Calculated properties

Q: What does r²SCAN-D4/SMD//B3LYP-D4 give for the aqueous cleavage of the Si-O bond of Si(OH)3-OSO2OH (a cluster model of SiO2 in sulfuric acid) by H3PO4 with H3O⁺ (3 further explicit waters, etchant at 1 mol/L, its parts already together, an alternative to the lowest path found, associative path) (remark: this method missed its lab check)?
A: The Gibbs free energy barrier at 25 °C (largest rise from the reactants or any preceding minimum) is 46.7 kJ/mol.

Q: What does r²SCAN+rVV10 on r²SCAN geometries give for the recoil ejection of ZnF from the surface of surface of amorphous InGaZnO₄, initially bare, where 3.4 O per nm² are each replaced by 2 F (kick along the outward normal to the group ZnF as a whole with ligands that it shared with its neighbours, which has 2 Zn-O, 2 Zn-F and 1 F-Ga bonds to the surface and whose Zn lies 1.20 Å below the highest atom, 1.16 nm² cell at 0 K) (remark: not checked against measurements; a learned potential made the glass)?
A: The rigid separation energy of neutral ZnF from the surface (no atoms relaxed) is 9.00 eV.

Task: estimate the r²SCAN+rVV10 result for a single Pt adatom on Mo(211) (remark: this method missed its lab check on metal adatoms; the slab's magnetism may be an artefact).
Answer: adsorption energy relative to the free atom (negative = bound) -6.984 eV

Task: estimate the r²SCAN+rVV10 result for an N atom (in C16H40N4Ta; bonded to H, 2 C and Ta; donating an H bond to O) of reacted Ta(NtBu)(NEt2)3 (turned into C16H40N4Ta (with H from the slab, on O)) on monoclinic HfO₂(1̄11) hydroxylated to 2.3 bridged and 2.3 terminal OH groups/nm² (coverage 0.57 per nm²) (remark: other products may be lower).
Answer: d_N-H 1.05 Å, N-C bond length (min) 1.48 Å, longest N–C bond length 1.49 Å, d_N-Ta 2.26 Å, length of the hydrogen bond donated to oxygen, measured between H and the acceptor 1.68 Å and height relative to the topmost heavy atom of the surface before adsorption 1.9 Å

Q: What does HSE06 on r²SCAN geometries give for an O atom (bonded to 4 In; 3.89 Å from the defect) at interstitial H (charge +1; as a hydroxyl; nearest metals In at 2.6 Å, In at 2.6 Å, In at 2.8 Å, Ga at 2.8 Å and Ga at 3.0 Å) in amorphous In-Ga-O with In:Ga = 2:1 (remark: such values missed their lab check; a learned potential made the glass)?
A: The ¹⁷O NMR quadrupolar coupling parameter C_Q is 2.19 MHz.

Q: What does RPBE//r²SCAN+rVV10 give for the etch step (*O)2SiF2 + HF(g) + H2O(g) → (*O)SiF3 + *OH + H2O(g) (HF breaking the Si-O back bond, with H2O as the proton's relay; once the site has reacted with 1 HF) on amorphous SiO₂ with a free OH density of 1.4 nm⁻² (at the Si that starts bonded to F at 1.58, F at 1.58, O at 1.59 and O at 1.60 Å, whose 1.60 Å bond breaks, 1.45 nm² cell) (remark: not checked against measurements; a better way to the gas may need less; one patch of a glass that a learned potential made; one site of one small amorphous model; the surface is metastable, as it has a lower form)?
A: The desorption energy E_des of the volatile product is 0.62 eV.

Task: estimate the r2SCAN result for Pca2₁ HfO₂ with 6.25% Lu on cation sites, compensated by vacancies on 1.56% of O sites ((001) film at 0% biaxial strain, one quasi-random Hf30Lu2O63 cell, lowest unconstrained path found for polarization reversal in 32 formula units) (remark: not checked against measurements; the path passes a structure below both polar states).
Answer: activation barrier for ferroelectric switching 33.1 meV per formula unit

Task: estimate the PBEsol result for chlorine at the coincidence-lattice interface of copper (111) with the oxygen-terminated (0001) face of α-phase Al₂O₃ (one solute atom per 0.72 nm², matched at 13:4 surface cells, rotated by 13.9°, Al2O3 strained by -4.2% and -4.2%) (remark: not checked against measurements; an idealized interface, with no sites tried inside the Al2O3).
Answer: solute binding energy at the most stable site relative to a substitutional site in bulk Cu, negative if bound -0.62 eV

Task: estimate the r²SCAN + one-dimensional multiphonon theory with HSE06 coupling result for V_O-La_Zr in ZrHfO₄ (No. 7) (on the O site with 1 Hf + 2 Zr neighbours at a mean 2.11 Å, net spin 1 μB at charge 0 and 0 μB at charge -1) (remark: such values missed their lab check badly, and real capture can be far faster).
Answer: σn(T = 300 K) for direct multiphonon capture of an electron at a defect of charge 0 2.8e-15 cm²

Task: estimate the HISS result for oxygen interstitial near the interface between orthorhombic Hf₀.₅Zr₀.₅O₂(100) and amorphous SiO₂ (1.3 Å into the amorphous SiO2 from interface 1, bonded to 1 O + 1 Si at charge 0, bonded to 1 Hf + 1 Si at charge -2) (remark: one site in one model; the same calculation in HSE06 missed its lab check).
Answer: U_eff = E(q+1) + E(q−1) − 2E(q) at q = -1 -1.29 eV

Q: What does PBEsol give for C diffusion along the (21-31) twin boundary in hcp Ru (remark: the same calculation in r2SCAN missed its lab check)?
A: The diffusion barrier of interstitial C along [1̄21̄3̄] is 0.53 eV and the migration barrier of the interstitial C (in the plane, perpendicular to [-12-1-3]) is 1.50 eV.

Task: estimate the r²SCAN+rVV10 result for the band of the antisymmetric Mo-F stretch of F bonded to Mo (the higher in wavenumber of 2 such; one mode per cell) at the reacting site after the step MoF6 → MoF5* + F* on clean Ir(111) (1.0 nm² cell) (remark: such values missed their lab check in r2SCAN+rVV10; the product may have lower forms).
Answer: vibrational frequency in the harmonic approximation 711 cm⁻¹